First-principles data

formula, symmetry, system, theory, computed VBM–CBM gap [eV], experimental value
HfNbIr2O8, No. 12, "+2% uniaxial deformation along [001], cell otherwise fixed", SCAN, 0.00, -
Zr2N2ClBr, Pmm2, "+1.6% biaxial strain in the (001) plane, other dimensions held", HSE06@PBE, 2.98, -
Au2HgSi, No. 187, at p = 0.5 GPa, DFT (LDA), 0.00, -
In2GaAsSb2, Imm2, "+2.25% uniaxial strain along [010], other dimensions held", SCAN, 0.00, -
Mg2Zn, No. 187, -, PW91, 0.00, -
high quartz (SiO2), -, +1.6% (0001) biaxial strain, HSE06@PBE, 7.40, "unstrained SiO2 (quartz, P3121): band gap 9.0 eV (approximate)"
CaPd2As2, I4/mmm, -4.5% biaxial strain in the (001) plane, DFT (r2SCAN), 0.00, "unstrained CaPd2As2 (ThCr2Si2 type, collapsed tetragonal, I4/mmm): band gap 0 eV (a metal, no gap)"
BaSr2Hf3O9, P4/mmm, -, DFT-PBE, 3.78, -
Mo4SeTe7, No. 156, +1.5% (0001) biaxial strain, rev-vdW-DF2, 0.22, -
PbNaAgSnSe4, No. 5, at p = 2 GPa, revPBE, 0.85, -
Sr2ZnOsO6, P4/mmm, -, DFT (LDA), 0.00, -
In3P2As, Imm2, -, GW (G0W0 from PBE), 0.81, -
wurtzite BP, P63mc, -, rSCAN, 1.17, BP (F-43m): band gap 2.0 eV (298 K)
YPbPI2, P-6m2, -, revTPSS, 0.66, -
β-NaS, No. 194, "biaxially strained by +1% in the (0001) plane, cell otherwise fixed", GW (G0W0 from PBE), 2.99, -
YAg2AlH8, No. 82, -, PBE0, 2.31, -